[Boltzmann transport with scattering in proportion to the density of states (r2SCAN's bands fitted to HSE06's, with spin-orbit coupling)] orthorhombic ScTi₂Co₂Sb₃ (Pmn2₁), temperature: 600, bands: hse06: Seebeck coefficient without doping at 600 K, with scattering in proportion to the density of states = 217 μV/K